First-principles data

With r2SCAN+rVV10, we obtain for KSr3N8 (P4/nmm) a magnetization M of 0.00 μB/atom. With DFT-r2SCAN, we obtain for a (01-12) slab of rhombohedral Li2Ni2Ga3 (No. 160) (spin-paired calculation) (remark: perhaps lowered by a distortion) a surface energy of 0.89 J m-2. With DFT-r2SCAN, we obtain for a neutral vacancy on the C sublattice in orthorhombic TaNbC (No. 62) a change in net spin moment caused by a single vacancy of 0.00 μ_B. With r2SCAN+rVV10, we obtain for tetragonal Sc2W7 (No. 139) (remark: with spin-orbit coupling) an energy above the convex hull of competing phases of 84 meV atom⁻¹. With DFT-r2SCAN, we obtain for orthorhombic Zr4Ge3Si4P (No. 38) a B0 of 124 GPa. With r2SCAN+rVV10, we obtain for AgInTe2 (Pna21) a magnetization M of 0.00 μB/atom. Calculations on monoclinic LiInHfZrS6 (No. 15) with DFT-HSE06 yield a calculated band gap Eg of 2.06 eV. With DFT-r2SCAN, we obtain for rhombohedral CaPt4P6 (No. 148) (elements: metals) a minimum site-exchange energy of two unlike atoms of 6.03 eV.